formula	symmetry	theory	calculated energy gap [eV]
ScYGa2N4	Pm	PBEsol	1.7